Ca₃Ga₂N₄ (space group C2/c, no. 15); r²SCAN; formation energy: -0.93 eV per atom
ThTl₃ (space group Pm3̄m, no. 221); r²SCAN; formation energy: -0.23 eV per atom
SiTeS (space group C2/m); r²SCAN+rVV10; formation energy: -0.38 eV per atom
ZrWO4 (space group P2/c); r²SCAN; formation energy: -2.71 eV per atom
AgBC₄N₄ (space group P4̄3m, no. 215); r²SCAN+rVV10; formation energy: 0.33 eV per atom
Nb4VO12 (space group P1); r²SCAN+U; formation energy: -2.85 eV per atom
Ca₁₀InNb₅O₂₄ (space group P1, no. 1); HSE06; formation energy: -2.96 eV per atom
CuAs₂O₆ (space group C2/m, no. 12); r²SCAN+U; formation energy: -1.27 eV per atom
hcp Cd; r²SCAN; formation energy: -0.01 eV per atom; vs lab value: Cd (α): formation enthalpy -0.14 kcal/mol (298 K, relative to gamma Cd)
Na₂PdO₂ (space group Immm, no. 71); HSE06+D3; formation energy: -1.21 eV per atom
HgBeTe₂ (space group I4̄2d, no. 122); r²SCAN+rVV10; formation energy: -0.30 eV per atom
Au₂ZrAl (space group Fm3̄m, no. 225); r²SCAN; formation energy: -0.58 eV per atom